the reactant complex of the gas-phase ligand exchange InCl3 + Al(CH3)3 → In(CH3)Cl2 + Al(CH3)2Cl, singlet; ωB97X-D3(BJ); Al-Cl distance (bond that the reaction forms): 5.35 Å; Al-Cl Mayer bond order (bond that the reaction forms): 0.00